Simulation summary

r²SCAN gives Sc_Ru at the unstable stacking fault (USF) of the [001](110) slip system in RuAl [Pm-3m, #221] (remark: this method probably overstates the magnetism) a μ(Sc) at the nearest site to the fault plane of 0.01 μ_B and a magnetic moment of the scandium atom at a site remote from the fault plane of 0.01 μ_B.